First-principles data

1. orthorhombic Ti3SnO8 (Immm): rigid-ion Morse (force field) (remark: doubtful: the cell and its end members may not have kept one structure) energy of mixing from TiO2 and SnO2 in the P42/mnm structure 6.838 meV/atom